DFT results

## am-InGaZnO4, O atom (neighbours Ga at 1.88 Å (which has 5 O), Zn at 2.00 Å (5 O), In at 2.10 Å (5 O), In at 2.17 Å (5 O)), defect-free quenched configuration #1
r2SCAN ΔSCF results
remark: not checked against measurements; a learned potential made the glass
core-level O 1s binding-energy shift (relative to its element's mean in the defect-free film): -0.16 eV

## bare Ru(0001), O atom (in C2H3O; bonded to C, and to Ru of the surface) of reacted MeCHO (split into C2H3O (on Ru) and H (on Ru)), coverage 0.99 per nm²
RPBE ΔSCF on r2SCAN+rVV10 geometries results
remark: not checked against measurements; other products may be lower
core-level O 1s binding-energy shift (relative to O bonded to C in gaseous MeCHO, after adding the adsorbate-free surface's work function): -2.67 eV

## amorphous In-Ga-Zn oxide (In:Ga:Zn = 10:1:1), O atom (neighbours In at 2.10 Å (which has 4 O), In at 2.15 Å (6 O), In at 2.26 Å (6 O), In at 2.39 Å (4 O); 2.53 Å from the defect) at interstitial H (charge -1; as H on metal; nearest metals In at 1.8 Å, In at 2.7 Å, In at 2.7 Å, In at 3.1 Å and In at 3.1 Å)
r2SCAN ΔSCF results
remark: not checked against measurements; a learned potential made the glass; usually not the lowest form at this charge; without the cell's charged background, about 0.2 eV higher per unit of positive charge
core-level O 1s binding-energy shift (relative to its element's mean in the defect-free film): 0.39 eV

## amorphous In-Ga mixed oxide with a molar In-to-Ga ratio of 3:1, O atom (neighbours In at 2.12 Å (which has 5 O), In at 2.17 Å (6 O), In at 2.17 Å (5 O)), defect-free quenched configuration #3
HSE06 ΔSCF on r2SCAN geometries results
remark: not checked against measurements; a learned potential made the glass
core-level O 1s binding-energy shift (relative to its element's mean in the defect-free film): -0.05 eV

## ZrO2/SiO2 bilayer on (001) silicon, O atom (bonded to 3 Zr at 2.08 to 2.17 Å; 4.4 Å into the amorphous ZrO2 from the SiO2/ZrO2 interface nearest the channel's upper face) in a stack
HSE06 ΔSCF results
remark: atoms' shifts narrowly missed their lab check; one small model of the interface; includes this model's interface dipole
core-level O 1s binding-energy shift (relative to the mean line inside the amorphous SiO2 on the channel's upper face): -1.80 eV

## amorphous In-Ga mixed oxide with a molar In-to-Ga ratio of 1:1, O atom (neighbours Ga at 1.89 Å (which has 4 O), In at 2.14 Å (6 O), Ga at 2.18 Å (5 O), In at 2.37 Å (6 O); 2.63 Å from the defect) at interstitial H (charge -1; as H on metal; nearest metals Ga at 1.8 Å, In at 2.0 Å, In at 2.7 Å, In at 3.1 Å and In at 3.4 Å)
HSE06 ΔSCF on r2SCAN geometries results
remark: not checked against measurements; a learned potential made the glass; usually not the lowest form at this charge; includes a lasting rearrangement of the glass; without the cell's charged background, about 0.2 eV higher per unit of positive charge
core-level O 1s binding-energy shift (relative to its element's mean in the defect-free film): -0.29 eV

## amorphous Al2O3 between Mo(110) electrodes with 6.2 more O per nm², O atom (bonded to 2 Al at 1.75 to 1.79 Å and 1 Mo at 2.15 Å; 2.2 Å into the amorphous Al2O3 from the electrode's outer plane) in a stack
PBEsol ΔSCF on r2SCAN geometries results
remark: atoms' shifts narrowly missed their lab check; one small model of the interface; the stack has a lower, rebuilt form; the shift's zero is unsure by a few tenths of an eV
core-level O 1s binding-energy shift (relative to the mean line 3 to 5.5 Å from the metal in the amorphous Al2O3): -0.86 eV
initial-state part of the O 1s shift (relative to the mean line 3 to 5.5 Å from the metal in the amorphous Al2O3): -0.07 eV
final-state (screening) part of the O 1s shift (relative to the mean line 3 to 5.5 Å from the metal in the amorphous Al2O3): -0.79 eV

## hydroxylated monoclinic ZrO2(-111) surface (4.5 bridging OH/nm²), O atom (in CH3O3S; bonded to S; accepting an H bond from O) of reacted MeSO3H (split into CH3O3S (on Zr) and H (on O)), surface coverage 0.75 nm⁻²
PBEsol ΔSCF on r2SCAN+rVV10 geometries results
remark: not checked against measurements; other products may be lower
core-level O 1s binding-energy shift (relative to O bonded to S in gaseous MeSO3H): -1.44 eV

## HfO2 on InAs(001) with In termination, O atom (bonded to 1 Hf at 2.05 Å and 2 In at 2.10 to 2.13 Å; at the interface) in a stack
HSE06 ΔSCF results
remark: atoms' shifts narrowly missed their lab check; one small model of the interface
core-level O 1s binding-energy shift (relative to the mean line inside the amorphous HfO2): -0.48 eV

## amorphous Ga-Zn oxide (Ga:Zn = 1:2), O atom (neighbours Ga at 1.84 Å (which has 4 O), Ga at 1.84 Å (4 O), Zn at 1.96 Å (4 O)), defect-free, quenched sample 1
LAK ΔSCF on r2SCAN geometries results
remark: not checked against measurements; a learned potential made the glass
core-level O 1s binding-energy shift (relative to its element's mean in the defect-free film): 0.20 eV

## orthorhombic Hf0.5Zr0.5O2(100) film on an amorphous SiO2 substrate, O atom (bonded to 2 Zr at 2.05 to 2.18 Å and 1 Hf at 2.06 Å; 2.5 Å from the defect's centre; 2.9 Å into the orthorhombic Hf0.5Zr0.5O2 from the interface) at an O vacancy (charge -2; 1.8 Å into the orthorhombic Hf0.5Zr0.5O2 from the interface) in a stack
HSE06 ΔSCF results
remark: atoms' shifts narrowly missed their lab check; one small model of the interface; the alloy is an ordered stand-in
core-level O 1s binding-energy shift (relative to the same atom without the defect): -0.08 eV

## SiO2 on Si(110), O atom (bonded to 2 Si at 1.62 to 1.64 Å with an angle of 135°; 3.3 Å from the defect's centre; 0.5 Å into the amorphous SiO2 from the interface) at a Si dangling bond (backed by three Si, a centre of the Pb family) (charge +1; 1.3 Å into the Si from the interface) in a stack
HSE06 ΔSCF results
remark: atoms' shifts narrowly missed their lab check; one small model of the interface
core-level O 1s binding-energy shift (relative to the mean line inside the amorphous SiO2 without the defect): -0.54 eV